First-principles data

the (010) monoclinic Y₂CuFeO₆ surface (P2₁/c) (terminated by 2 O over Y) was studied in r2SCAN+U, where its energy of filled surface states above the top of the valence band equals 0.32 eV and its mean in-plane tensile surface stress equals 1.7 N/m.